We ran DFT (PBEsol) on the (10-10) surface of ZrCuAl [P-62m] (11.3 Å film) and found that its work function is 3.6 eV.